First-principles data

With rev-vdW-DF2//r²SCAN+rVV10, we obtain for the ligand transfer Cl* + BBr3 → Br* + BClBr2, which hands Br to a top Hf atom (originally bonded to 4 O and 3 Cl) on chlorine-terminated m-HfO₂(1̄11) with a Cl surface density of 9.2 nm⁻² (1.31 nm² cell) (remark: not checked against measurements; a far lower form of the product probably exists; includes the strain of a crowded layer) a ΔE (separated reactants → separated products) of -0.04 eV, a final-state energy before desorption, relative to the separated reactants of -0.31 eV and a desorption energy of the product molecule of 0.26 eV.
With optB88-vdW//rev-vdW-DF2, we obtain for the decomposition of surface-bound Si₂H₆ to surface-bound SiH₃SiH₂ and hydrogen adatom on Mo(111) (remark: not checked against measurements) a reaction energy for separately adsorbed reactants and products of -1.45 eV.
Calculations on the reaction RuO(PhEt)* → RuO* + PhEt* on Ru(0001) (PhEt: ethylbenzene) with optB88-vdW//rev-vdW-DF2 (remark: this method puts whole depositions too far uphill) yield a reaction energy for separately adsorbed reactants and products of -0.25 eV.
Calculations on the reaction N-H* + AlHMe2 → N-AlMe2* + H2 (AlHMe2 = hydridodimethylaluminium) on amorphous Si₃N₄ surface with 4.3 NH₂ nm⁻² and 4.3 NH nm⁻² (1.16 nm² cell) with rev-vdW-DF2//r²SCAN+rVV10 (remark: not checked against measurements; its edge-sharing tetrahedra may be unusually reactive; one patch of a glass that a learned potential made; the slab has a lower form) yield a reaction energy between isolated reactants and isolated products of -1.93 eV.
Calculations on CH₃ transfer from adsorbed Al(N(CH₃)₂)(CH₃) to the Al-terminated Al₃Ta(110) surface leaving adsorbed Al(N(CH₃)₂) with optB88-vdW//rev-vdW-DF2 (remark: this method puts whole depositions too far uphill) yield a reaction energy for separately adsorbed reactants and products of 0.82 eV.
With rev-vdW-DF2, we obtain for the reaction CH3CHC(O)CHCHCHC* → CH2CHC(O)CHCHCHC* + H* on Rh(111) (remark: not checked against measurements) a reaction energy for separately adsorbed reactants and products of -0.17 eV.
Calculations on the reaction HfCl4 → HfCl3* + Cl* at a full inhibitor layer of 1-hexyne (bound by BuCCH → C6H9* + ½ H2; 5.4 per nm²) on clean (110) surface of tungsten (1.48 nm² cell) with r²SCAN+rVV10 (remark: not checked against measurements; other bonds change too; the inhibitors move aside, over an unknown barrier) yield a reaction energy to the adsorbed products, relative to the separated reactants of 1.06 eV.
Calculations on the reaction Si-H + H2 → Si-H + H2 of one molecule with one Si-H bond in hydrogenated amorphous silicon carbonitride (SiCN:H) with 39% H (modelled as Si36N22C28H54) (at one 1.49 Å bond picked as typical, with the attacked Si bonded to 1 H, 1 N and 2 C, and the leaving H to 1 Si) with r²SCAN+rVV10 (remark: this method missed its lab check on reaction energies; the glass is a bond-switching model; an exchange, so it measures only a rearrangement of the glass) yield an energy of reaction (referenced to the free gas and pristine glass, with the byproduct desorbed to the gas phase, negative when favorable) of 0.00 eV.
Calculations on the reaction Ir(CH2CHCHCH2)(Cp)* + O* → Ir(cyclo[CCHCHCHCH])(CH2CHCHCH2)* + OH* on Ir(211) with r²SCAN+rVV10//rev-vdW-DF2 (remark: this method puts whole depositions too far uphill) yield a reaction energy for separately adsorbed reactants and products of -1.70 eV.
Calculations on the reaction Al(CH3CH(CH2)CH3)Cl* → AlCl* + CH3CH(CH2)CH3* on Al-terminated Al3Ti(110) with r²SCAN+rVV10//rev-vdW-DF2 (remark: this method puts whole depositions too far uphill) yield a reaction energy for separately adsorbed reactants and products of 0.53 eV.
With r²SCAN+rVV10, we obtain for the reaction SiH2(g) + H* → SiH3* (insertion in a surface bond) at a surface Ge atom next to Si on (2×1) phase of H-covered Si(001) (2.36 nm² cell) (remark: not checked against measurements; a structure isn't fully relaxed) a ΔE_rxn from the separated reactants to the product of -3.10 eV.
With rev-vdW-DF2//r²SCAN+rVV10, we obtain for the reaction BuSH → SBu* + H* (by S-H scission, opening one of the surface's Si-O bonds; BuSH = butanethiol) on SiO₂(101) (α-cristobalite, OCH₃ coverage 4.9 nm⁻²) (1.63 nm² cell) (remark: not checked against measurements) a reaction energy before product desorption, relative to the separated reactants, with the surface annealed of 1.15 eV.
With HSE06-D3(BJ)//r²SCAN+rVV10, we obtain for the reaction SiH2CH3* + H* → SiH2* + CH4(g) (elimination from an adsorbed fragment; the group's CH3 leaves with the other site's H) at the two atoms of one dimer (Si-SiH2CH3 and Si-H) on H-terminated Si(001)-(2×1) except at the reaction site (2.36 nm² cell) (remark: not checked against measurements) a reaction energy to the separated products at the best site found of 1.16 eV.
Calculations on the reaction AlH(N(CH3)2)2* → Al(N(CH3)2)2* + H* on Al-terminated RuAl(100) with r²SCAN+rVV10//rev-vdW-DF2 (remark: this method puts whole depositions too far uphill) yield a reaction energy for separately adsorbed reactants and products of 1.25 eV.
Calculations on the reaction [C2H3O2]* + Ru(tmm)(CO)3 → [C2H3O2]Ru(tmm)(CO)2* + CO (Ru(tmm)(CO)3 = tricarbonyl(trimethylenemethane)ruthenium) at a full inhibitor layer of acetic acid (bound by AcOH + OH* → C2H3O2* + H2O; 4.5 per nm²), less one molecule per cell, on hydroxylated m-ZrO₂(1̄11) with 4.5 bridging OH/nm² (1.33 nm² cell) with HSE06-D3(BJ)//r²SCAN+rVV10 (remark: not checked against measurements) yield a reaction energy to the adsorbed products, relative to the separated reactants of 0.31 eV and a reaction energy between isolated reactants and isolated products of 0.89 eV.
Calculations on dissociation of adsorbed SiHF₂ into adsorbed SiF₂ and an adsorbed H atom on Si-terminated PtSi(011) (axes b < a < c) with optB88-vdW//rev-vdW-DF2 (remark: not checked against measurements) yield a reaction energy for separately adsorbed reactants and products of -0.30 eV.
Calculations on the elementary step cyclo[CH(SiCl₂)CHCHCHCH]_ads → cyclo[CH(SiCl)CHCHCHCH]_ads + Cl_ads at the Si-terminated NiSi₂(111) surface with r²SCAN+rVV10//rev-vdW-DF2 (remark: not checked against measurements) yield a reaction energy for separately adsorbed reactants and products of 0.18 eV.
With r²SCAN+rVV10, we obtain for the reaction [C2H6N]* + Ru(C6H6)(chd) → [C2H6N]Ru(C6H6)* + chd (Ru(C6H6)(chd) = (benzene)(1,3-cyclohexadiene)ruthenium) at a full inhibitor layer of bis(dimethylamino)dimethylsilane (bound by SiMe2(NMe2)2 → SiC4H12N* + C2H6N*; 1.1 per nm²) on clean TiN(100) surface (1.78 nm² cell) (remark: not checked against measurements; a spectator ligand has slipped on or left its metal) a reaction energy between isolated reactants and isolated products of 0.35 eV.
Calculations on loss of one H atom from adsorbed SiH₂Cl₂ to the surface, forming SiHCl₂* and H*, on Si-terminated TiSi₂ (C54) (111) with optB88-vdW//rev-vdW-DF2 (remark: not checked against measurements) yield a reaction energy for separately adsorbed reactants and products of -0.53 eV.
With optB88-vdW//r²SCAN+rVV10, we obtain for the reaction HfCp2Cl2 → Hf(C5H5)2Cl* + Cl* (HfCp2Cl2 = dichlorobis(cyclopentadienyl)hafnium) at a full inhibitor layer of butanethiol (bound by BuSH → C4H9S* + ½ H2; 6.1 per nm²), less one molecule per cell, on clean (111) surface of copper (1.48 nm² cell) (remark: not checked against measurements; a product has no bond to the surface, and might desorb; a surface atom is drawn up, over an unknown barrier; the inhibitors move aside, over an unknown barrier) a reaction energy to the adsorbed products, relative to the separated reactants of 0.74 eV.
With optB88-vdW//rev-vdW-DF2, we obtain for the surface dissociation step AlHCl* + * → AlCl* + H* on Al/Ni-terminated NiAl(110) (remark: this method puts whole depositions too far uphill) a reaction energy for separately adsorbed reactants and products of -0.14 eV.
With RPBE//rev-vdW-DF2, we obtain for dissociation of adsorbed CH₃NH into CH₃N* and H* on Si-terminated TaSi₂(101̄2) (remark: not checked against measurements) a reaction energy for separately adsorbed reactants and products of 0.02 eV.
With rev-vdW-DF2, we obtain for SiH₂I₂* → SiHI₂* + H* on Si-terminated CoSi₂(111) with 16.1 Si/nm² preadsorbed (1.12 nm² cell) (remark: not checked against measurements) a reaction energy for separately adsorbed reactants and products of -0.87 eV.
Calculations on the decomposition of surface-bound CCHCHCHCO to surface-bound CCHCCHCO and hydrogen adatom on Co(0001) with r²SCAN+rVV10//rev-vdW-DF2 (remark: not checked against measurements; its magnetic state may differ from rev-vdW-DF2's) yield a reaction energy for separately adsorbed reactants and products of 0.15 eV.
With rev-vdW-DF2, we obtain for dissociation of adsorbed SiF₂ into adsorbed SiF and an adsorbed F atom on Si-terminated IrSi(011) (axes b < a < c) (remark: not checked against measurements) a reaction energy for separately adsorbed reactants and products of 0.13 eV.
Calculations on decomposition of adsorbed Co(PF₂)(PF₃)₂ to adsorbed Co(PF₃)₂ and adsorbed PF₂ on Al/Co-terminated CoAl(110) with RPBE//rev-vdW-DF2 (remark: this method puts whole depositions too far uphill; the program warned about an electronic state) yield a reaction energy for separately adsorbed reactants and products of -0.12 eV.
Calculations on the reaction Co(CO)2(NO)* → Co(CO)(NO)* + CO* on Co/Si-terminated CoSi(100) with rev-vdW-DF2 (remark: this method puts whole depositions too far uphill) yield a reaction energy for separately adsorbed reactants and products of -0.51 eV.
With PBE0-D3(BJ) on r²SCAN+rVV10 geometries, we obtain for the reaction Si-O + NH3 → Si-NH2 + H-O of one molecule with one Si-O bond in Al₂SiO₅ in non-crystalline form (at one 1.61 Å bond picked as typical, with the attacked Si bonded to 4 O, and the leaving O to 1 Si and 1 Al at an angle of 150° to the bond) (remark: the same calculation in r2SCAN+rVV10 missed its lab check on reaction energies; a learned potential made the glass; other bonds change too; the search is unsure in glasses with a metal; the attacked bond doesn't fully break) an energy of the product minus that of the free molecule plus the empty glass of 1.44 eV.
With rev-vdW-DF2, we obtain for the reaction Ni(CH3N(CH3)CH2C(CH3)O)* → Ni* + CH3N(CH3)CH2C(CH3)O* on Ni-terminated δ-Ni2Si(100) (axes b < a < c) (remark: this method puts whole depositions too far uphill) a reaction energy for separately adsorbed reactants and products of 0.07 eV.
Calculations on *Mo(NH₂)Cl → *MoCl + *NH₂ on β-Mo₂N(001) (Mo/N-terminated) with rev-vdW-DF2 (remark: this method puts whole depositions too far uphill; the program warned about an electronic state) yield a reaction energy for separately adsorbed reactants and products of 0.68 eV.
Calculations on the reaction CNH2* → NH2* + C* on Si-terminated HfSi(210) (axes b < c < a) with RPBE//rev-vdW-DF2 (remark: not checked against measurements; the surface itself rearranges) yield a reaction energy for separately adsorbed reactants and products of 0.51 eV.